formula & symmetry & functional & width of hyperbolic range [eV] & mean interband ε2 from 800 to 2500 nm \\
\hline
Mg5Pd2 & Ibam & DFT-r2SCAN & 0.00 & 42 \\
rhombohedral Ga$_7$Sn$_6$ & R-3m, No. 166 & DFT-r2SCAN & 0.00 & 114 \\
tetragonal HfIrMgPt & I-4m2, No. 119 & DFT-r2SCAN & 0.00 & 31 \\
tetragonal AsLa$_2$Te & P4/mmm, No. 123 & r2SCAN+rVV10 & 0.00 & 1.2 \\
orthorhombic Ag$_2$Al$_9$La$_3$ & Immm, No. 71 & DFT-r2SCAN & 0.00 & 39 \\
orthorhombic Ge$_4$LaPd$_2$Sr & Amm2, No. 38 & DFT-r2SCAN & 0.00 & 25 \\
tetragonal Pd$_3$PtSr$_2$Zn$_4$ & P-4m2, No. 115 & DFT-r2SCAN & 0.00 & 48 \\
tetragonal Cu$_3$IrLa$_2$Sn$_4$ & P-4m2, No. 115 & DFT-r2SCAN & 0.00 & 34 \\
Sr4PtCu3 & Pmm2 & DFT-r2SCAN & 0.00 & 20 \\
tetragonal AuMnTi$_2$ & P4/mmm, No. 123 & DFT-r2SCAN & 0.00 & 42 \\
Ruddlesden-Popper FeO$_4$Sr$_2$ & - & r2SCAN+U & 0.95 & 1.6 \\
LaAlSi & P-6m2 & DFT-r2SCAN & 0.00 & 42 \\
monoclinic Au$_4$La$_3$Zn$_2$ & C2/m, No. 12 & DFT-r2SCAN & 0.00 & 45 \\
orthorhombic AgAu$_2$Ca & Pmmn, No. 59 & DFT-r2SCAN & 0.00 & 37 \\
tetragonal Al$_2$CuSe$_4$ & P-42m, No. 111 & DFT-r2SCAN & 0.60 & 2.4 \\
monoclinic Al$_5$Ga$_5$Zn$_2$ & C2/m, No. 12 & DFT-r2SCAN & 0.00 & 89 \\